1. monoclinic Al2 Co3 Nb4 Ru1 in C2, no. 5: PBEsol (remark: doubtful: the cell and its end members may not have kept one structure) formation energy referenced to the Immm phases of Nb2Co2Al and Nb2Ru2Al 0.771 meV/atom